Simulation summary

According to r²SCAN+U+rVV10, K₃Na₃CrBr₈ (space group C2/m, no. 12) has a saturation magnetization of 0.10 T.
At the r2SCAN meta-GGA level, TiAgAu₄ (space group Pmmm, no. 47) shows a saturation magnetization of 0.11 T and a spin polarization at E_F of 15 %.
According to r²SCAN+rVV10, C₁₂H₃₆Cl₂P₄W (space group I4̄2m, no. 121) has a saturation magnetization of 0.045 T.
At the r2SCAN meta-GGA level, Na2InPuF8 (space group Pmmm) shows a saturation magnetization of 0.37 T.
According to r²SCAN+rVV10, C₁₂H₁₀CuN₁₂ (space group P1̄, no. 2) has a saturation magnetization of 0.032 T.
According to r2SCAN meta-GGA, Pd₄Pt₂Ag (space group R3̄m, no. 166) has a saturation magnetization of 0.19 T and a spin polarization at E_F of -33 %.
According to r2SCAN meta-GGA, MgPt₂O₆ (space group P3̄1m, no. 162) has a saturation magnetization of 0.24 T and a spin polarization at E_F of -100 %.
At the r2SCAN meta-GGA level, Mn4CrSe8 (space group R-3m) shows a saturation magnetization of 0.75 T and a spin polarization at E_F of 100 %.
At the r²SCAN+U level, SnV₆O₁₂ (space group R3̄, no. 148) shows a saturation magnetization of 0.61 T and a spin polarization at E_F of 100 %.
According to r²SCAN+rVV10, Mn3PtTe8 (space group R-3m) has a saturation magnetization of 0.34 T and a spin polarization at E_F of 55 %.
According to r2SCAN meta-GGA, MoFe₅Pt₆ (space group Immm, no. 71) has a saturation magnetization of 1.09 T and a spin polarization at E_F of -24 %.
According to r2SCAN meta-GGA, Na₄Ag₃BaF₁₂ (space group Im3̄, no. 204) has a saturation magnetization of 0.13 T.